crystal & symmetry & functional & remark & result \\
\hline
YZrN & P-6m2 & r²SCAN & - & net spin moment 0.00 μB/atom \\
Sr$_2$InOsO$_6$ & #14 & r²SCAN & - & mean atomic volume 13.1 Å³ per atom \\
Hg$_2$ZnTe$_3$ & #9 & r²SCAN & - & e-ph coupling parameter for 0.1 doped holes per atom using the r²SCAN functional 0.24; r2SCAN ω$_{ln}$ for hole doping of 0.1 per atom 5.8 meV; T$_c$ (anisotropic, r2SCAN, 0.1 holes/atom) 0.0 K; r2SCAN superconducting transition temperature at a doping of 0.1 holes per atom 0.0 K \\
BaAlGeF & #129 & r²SCAN+rVV10 & only rough, in a semimetal & principal plasma energy ratio ħω_p,mid/ħω_p,max 1 \\
CuMnInSe$_3$ & #8 & r²SCAN+rVV10 with independent particles and HSE06's gap, at long wavelengths & - & long-wavelength birefringence in the independent-particle approximation 0.084; zero-frequency IPA refractive index n(0) 2.76 \\
ZnInAsTe & #160 & HSE06+D3 & - & calculated band gap 1.15 eV \\
DyIrGe & #62 & r²SCAN & 4f moments left out & net spin moment 0.00 μB/atom \\
Na$_4$Ca$_2$MgGe$_2$N$_6$ & #12 & r²SCAN & - & shear modulus 53 GPa; elastic modulus 133 GPa \\
AgCuSe$_2$ & #12 & r²SCAN+rVV10 & - & mass per unit volume 6.86 g/cm³; E$_{hull}$ (compound itself excluded from the hull) 12 meV atom⁻¹; crystal binding energy relative to isolated atoms 3.31 eV atom⁻¹; D(E$_F$) 0.28 per eV per atom \\
Na2MgTe2 & Ibam & r²SCAN+rVV10 & - & enthalpy of formation -1.07 eV atom⁻¹ \\
LiNd$_4$AgO$_8$ & #65 & HSE06 & 4f levels left out & calculated minimum direct band gap 2.47 eV; calculated band gap with SOC 2.26 eV \\
Li$_2$CoGa$_8$ & #123 & r²SCAN & - & bulk elastic modulus 70 GPa \\